DFT results

[GGA-PBEsol] orthorhombic SnWO5 (Pmn21, #31), [001] axis strained uniaxially by -2.4%: distance from O to its farthest first-shell neighbor = 2.057 Å, mean transverse strain ε_trans = 0.663 %
[GGA-PBE] monoclinic ordered Sn0.25Si0.75O2 (C2, #5), at p = 5 GPa: distance from O to its farthest first-shell neighbor = 1.643 Å, ΔV/V0 = -20.59 %
[GGA-PBE] orthorhombic V2NbMoO8 (Cmmm, #65), -1% (100) biaxial strain: distance from O to its farthest first-shell neighbor = 2.027 Å, out-of-plane strain ε⊥ for the (100) orientation = 0.333 %
[GGA-PBE] orthorhombic TiV2NbO8 (Pmmm, #47): distance from O to its farthest first-shell neighbor = 2.001 Å
[GGA-PBEsol] orthorhombic ordered Sn0.5Ge0.5O2 (Cmmm, #65), -0.75% (001) biaxial strain: distance from O to its farthest first-shell neighbor = 2.063 Å, out-of-plane strain ε⊥ for the (001) orientation = 0.540 %
[GGA-PBEsol] orthorhombic KNbO3: distance from O to its farthest first-shell neighbor = 1.989 Å
[r²SCAN] monoclinic WRu3O8 (P2/m, #10), +4.5% (001) biaxial strain: distance from O to its farthest first-shell neighbor = 2.092 Å, out-of-plane strain ε⊥ for the (001) orientation = -6.763 %
[GGA-PBE] monoclinic GeSiN2O (Cc, #9), +1.5% (001) biaxial strain: distance from O to its farthest first-shell neighbor = 1.790 Å, out-of-plane strain ε⊥ for the (001) orientation = -0.365 %